Formula & Case & Theory & Remark & Result \\
\hline
gaseous MoFCl2 & name: dichlorofluoromolybdenum & ωB97X-D3(BJ) & - & zero-point energy 0.118 eV \\
parallel bilayer of CdI2-type CaCl2 on InSe in AbbA BcA stacking & site order bottom to top, uppercase = anion, coherently strained layers & r2SCAN+rVV10 & not checked against measurements & valence band maximum relative to the vacuum above (at 0.22 of the way from Γ to K) -6.102 eV; share of the valence band maximum on layer 1 from the bottom 98 %; share of the valence band maximum on layer 2 from the bottom 2 %; conduction band minimum relative to the vacuum above (at Γ) -4.136 eV; share of the conduction band minimum on layer 1 from the bottom 98 %; share of the conduction band minimum on layer 2 from the bottom 2 % \\